HfNa2Si2O7 (space group P-1, triclinic) was studied in r²SCAN shifted to the HSE06 gap, where its refractive index at long wavelengths equals 1.66, its electronic permittivity equals 2.75, its refractive index at 589 nm equals 1.68, its birefringence at long wavelengths equals 0.030, its birefringence at 589 nm equals 0.032 and its Abbe number equals 59.
Within DFT (r2SCAN), Sc4SiSe3 (space group I4/mmm) is found to have a states at the Fermi level of 0.41 per eV per atom.
Within DFT (r2SCAN), CaLa3Co (space group Pm-3m) is found to have a reflectance (450 nm) of 54 %, a reflectance (550 nm) of 58 %, a reflectance (633 nm) of 50 % and a reflectance (650 nm) of 50 %.
Within r²SCAN + SOC, PdCo2Zr3 (space group P4/mmm, tetragonal) is found to have an orbital moments (spins along c, Co) of 0.053 μB and an orbital moments (spins along a, Co) of 0.053 μB.
PtAgF6 (space group C2/c, monoclinic) was studied in DFT (r2SCAN), where its electron mass (at 20° from [101]) equals 3.1 m_e.
Sr6N2Te3 (space group I4/mmm) was studied in r²SCAN+rVV10, where its shear modulus equals 22.2 GPa, its Young's modulus equals 56.4 GPa, its Poisson ratio equals 0.27, its density equals 4.64 g/cm³, its hydrostatic bulk modulus equals 41.1 GPa and its universal anisotropy index equals 0.59.
Within DFT (r2SCAN), AlRuNiCr (space group F-43m, cubic) is found to have a formation energy of -0.35 eV per atom.
V6O5F19 (space group P1) was studied in hybrid DFT (HSE06), where its calculated least direct gap equals 3.53 eV.
RbTeS3 (space group P-1, triclinic) was studied in hybrid DFT (HSE06), where its calculated least direct gap equals 2.24 eV, its calculated band gap with spin-orbit coupling equals 2.18 eV and its calculated least direct gap with spin-orbit coupling equals 2.21 eV.
YNdCl3 (space group C2/m, monoclinic) was studied in r²SCAN+rVV10, where its electron mass (along b) equals 1.0 m_e, its electron mass (at 6° from c) equals 1.7 m_e and its electron mass (at 6° from the normal to the bc plane) equals 11 m_e.
Within DFT (r2SCAN), CuAu6Ga (space group I4/mmm) is found to have a resistivity times mean free path along worst axis of 14.0 ×10⁻¹⁶ Ω m².
C12H11Cl2HgNO3 (space group P-1, triclinic) was studied in hybrid DFT (HSE06), where its calculated least direct gap equals 3.45 eV, its calculated band gap with spin-orbit coupling equals 3.45 eV and its calculated least direct gap with spin-orbit coupling equals 3.45 eV.
Ga2Au3Ca (space group C2/m, monoclinic) was studied in DFT (r2SCAN), where its formation energy equals -0.53 eV per atom.
MnCo2 (space group P-3m1) was studied in DFT (r2SCAN), where its interband ε2 (3 eV) equals 14 and its interband ε2 (5 eV) equals 7.6.
Within r²SCAN+rVV10, GaInS3 (space group Cmc2_1, orthorhombic) is found to have an elastic constant (C11) of 118 GPa, an elastic constant (C12) of 21.2 GPa, an elastic constant (C13) of 31.6 GPa, an elastic constant (C22) of 40.6 GPa, an elastic constant (C23) of 12.2 GPa and an elastic constant (C33) of 128 GPa.
Tin-119 Mössbauer spectra of SnLa2SrC (space group P4/mmm, tetragonal) was studied in DFT (r2SCAN), where its isomer shift against CaSnO3 or SnO2 (Sn) equals 1.79 mm/s, its quadrupole splitting (Sn) equals -0.34 mm/s, its field gradient Vzz (Sn) equals 4.13 ×10²¹ V/m² and its field gradient's asymmetry (Sn) equals 0.00.
Ga2Ti5Sb2 (space group Cmce, orthorhombic) was studied in DFT (r2SCAN), where its electrons per atom (filled shells, Sb 5s) equals 1.6, its band centre from the Fermi level (filled shells, Sb 5s) equals -10.02 eV, its electrons per atom (filled shells, Sb 5p) equals 3.7 and its band centre from the Fermi level (filled shells, Sb 5p) equals -3.35 eV.
MoRuB (space group Pnma) was studied in DFT (r2SCAN), where its shear modulus equals 150 GPa, its Young's modulus equals 387 GPa, its Poisson ratio equals 0.29, its density equals 9.88 g/cm³, its hydrostatic bulk modulus equals 302 GPa and its universal anisotropy index equals 0.47.
ZnAgNaF4 (space group Imma, orthorhombic) was studied in DFT (r2SCAN), where its volume equals 14.1 Å³ per atom.
Within DFT (r2SCAN), YPd2GeSi (space group P4/nmm) is found to have a colour CIELAB (L*) of 77, a colour CIELAB (a*) of 8, a colour CIELAB (b*) of 11 and a colour CIELAB (C*) of 13.
ScPtIn2 (space group Cmcm) was studied in DFT (r2SCAN) (remark: metallic, and in good metals electrons carry most of the heat), where its bulk over shear modulus equals 3.24, its longitudinal sound speed equals 4.03 km/s, its transverse sound speed equals 1.89 km/s, its mean sound speed equals 2.12 km/s, its Debye temperature equals 230 K and its minimum lattice thermal conductivity equals 0.58 W/(m K).
PtNiSc2 (space group Fm-3m, cubic) was studied in DFT (r2SCAN), where its states at the Fermi level per eV per atom of its element (Sc 3d) equals 0.51, its states at the Fermi level per eV per atom of its element (Ni 3d) equals 0.56 and its states at the Fermi level per eV per atom of its element (Pt 5d) equals 0.21.
Within hybrid DFT (HSE06), HgCu4F12 (space group Immm, orthorhombic) is found to have a calculated band gap of 0.00 eV.
ZnAu6Pt (space group I4/mmm, tetragonal) was studied in DFT (r2SCAN), where its interband ε2 (3 eV) equals 9.0 and its interband ε2 (5 eV) equals 5.5.
Within DFT (r2SCAN), ZnMgSi (space group Pnma, orthorhombic) is found to have an interband ε2 (0.5 eV) of 13, an interband ε2 (0.75 eV) of 10, an interband ε2 (1 eV) of 6.2, an interband ε2 (1.25 eV) of 7.0, an interband ε2 (1.5 eV) of 13 and an interband ε2 (2 eV) of 28.
Within hybrid DFT (HSE06), Tl3CO3F (space group P6_3/m, hexagonal) is found to have a calculated band gap of 3.57 eV.
Within r²SCAN+rVV10, C7H2NBr3 (space group P2_1/m, monoclinic) is found to have a mean electron effective mass of 2.70 electron masses.
Within r²SCAN+rVV10, Mg2K2Se2S (space group C2/m, monoclinic) is found to have a mean electron effective mass of 0.29 electron masses.
Within r²SCAN+rVV10, CaAl2Te4 (space group Cccm) is found to have a mean Bader charge (Ca) of 1.52 e, a mean Bader charge (Al) of 1.99 e and a mean Bader charge (Te) of -1.38 e.
Within r²SCAN+U, AgVF5 (space group C2/c) is found to have a mean electron effective mass of 33.00 electron masses.
Mn2Rb3Cl2F5 (space group I4/mmm, tetragonal) was studied in r²SCAN+U, where its electrons per atom (filled shells, F 2p) equals 5.8 and its band centre from the valence band top (filled shells, F 2p) equals -3.51 eV.
Within DFT (r2SCAN), CoRh2Ir (space group I4/mmm) is found to have an electrons per atom (filled shells, Co 3d) of 7.6, a band centre from the Fermi level (filled shells, Co 3d) of -2.79 eV, an electrons per atom (filled shells, Rh 4d) of 8.2, a band centre from the Fermi level (filled shells, Rh 4d) of -3.21 eV, an electrons per atom (filled shells, Ir 5d) of 7.9 and a band centre from the Fermi level (filled shells, Ir 5d) of -3.54 eV.